First-principles data

Within HSE06, ScRhNiZn intermetallic [F-43m] (remark: without LO-TO splitting) is found to have a highest optical phonon frequency at Γ of 254 cm-1.
Within PBEsol, Sn5C3Ge2 [I-4m2] (remark: without LO-TO splitting) is found to have a highest optical phonon frequency at Γ of 522 cm-1.
Within r²SCAN+D3(BJ)-ATM, ilmenite-type ZnTiO3 [R-3] (remark: without LO-TO splitting) is found to have a highest optical phonon frequency at Γ of 709 cm-1.
Mg3Zn4Se7 [R3] was studied in PBEsol (remark: without LO-TO splitting), where its highest optical phonon frequency at Γ equals 293 cm-1.
NbAuLi intermetallic [Cmme] was studied in HSE06 (remark: without LO-TO splitting), where its highest optical phonon frequency at Γ equals 353 cm-1.
Within HSE06, RuCu$_{3}$Al$_{4}$ intermetallic [P4/mmm] (remark: without LO-TO splitting) is found to have a highest optical phonon frequency at Γ of 408 cm-1.
Within r2SCAN, gold tantalum telluride (Au$_{3}$TaTe$_{4}$) [P-43m] (remark: without LO-TO splitting) is found to have a highest optical phonon frequency at Γ of 191 cm-1.
Mg3ZnSi2O8 [Cm] (+3% uniaxial strain along [001]) was studied in r2SCAN (remark: without LO-TO splitting), where its highest optical phonon frequency at Γ equals 845 cm-1.
Within rVV10, V$_{3}$S$_{5}$Se [P3m1] (remark: without LO-TO splitting) is found to have a highest optical phonon frequency at Γ of 401 cm-1.
Within PBEsol, B$_{2}$CSe [I-42d] (remark: without LO-TO splitting) is found to have a highest optical phonon frequency at Γ of 982 cm-1.
Within PBEsol, AgInSnO4 [I-4] (remark: without LO-TO splitting) is found to have a highest optical phonon frequency at Γ of 685 cm-1.
LaAg3Ga [Cm] was studied in PBEsol (remark: without LO-TO splitting), where its highest optical phonon frequency at Γ equals 221 cm-1.